{"formula": "Na2B2S7", "sg": "C2/c", "xc": "r²SCAN", "B 2p electron count per atom (filled states)": 2.4, "S 3p electron count per atom (filled states)": 4.4, "mean energy of the filled sulfur 3p states measured from the valence band edge [eV]": -3.04}
{"formula": "Ca3Pt4Ga2", "sg": "C2/m, no. 12", "xc": "r²SCAN", "density of electronic states at εF [per eV per atom]": 0.40}